First-principles data

| Compound | Space group | Functional | Largest lasting moment of a d shell in the paramagnet [μB] | Largest instantaneous moment of a d shell [μB] | Mass enhancement of the quasiparticles |
|---|---|---|---|---|---|
| infinite-layer YNiO₂ | P4/mmm | PBEsol+DMFT | 0.748 | 1.072 | 10.48 |